| Formula | Symmetry | Functional | Remark | Magnetic moment [μB/atom] |
|---|---|---|---|---|
| trigonal Na2MnF6 | No. 162 | r2SCAN+U+rVV10 | the magnetic order is undecided | 0.33 |
| monoclinic RbCuCl4 | No. 15 | DFT (r2SCAN) | - | 0.00 |
| orthorhombic CsDyZnTe3 | No. 63 | DFT (PBE) | 4f moments left out | 0.00 |
| scrutinyite (lead dioxide) | - | r2SCAN+rVV10 | - | 0.00 |
| NaPt2BeAs | I4/mmm | r2SCAN+rVV10 | - | 0.00 |
| orthorhombic ordered CoSBr0.5Cl0.5 | No. 25 | r2SCAN+rVV10 | - | 0.00 |
| BaIrP | P213 | r2SCAN+rVV10 | - | 0.00 |
| tetragonal LuNbCo2Sb2 | No. 122 | DFT (PBE) | - | 0.00 |
| Tl2Cd3Se4 | P-3m1 | r2SCAN+rVV10 | - | 0.00 |
| hexagonal URhB | No. 194 | DFT (PBE) | - | 0.00 |
| orthorhombic TiCuBe | No. 74 | DFT (r2SCAN) | - | 0.47 |
| Ta6CoGe2 | I422 | DFT (PBE) | - | 0.00 |
| tetragonal Co3Pt4Cu | No. 123 | DFT (r2SCAN) | - | 0.95 |
| antiperovskite Dy3AlC | - | r2SCAN+rVV10 | 4f moments left out | 0.00 |
| LiCr3O8 | C2/m | DFT (r2SCAN) | - | 0.00 |
| orthorhombic YbMgSn | No. 62 | DFT (r2SCAN) | - | 0.00 |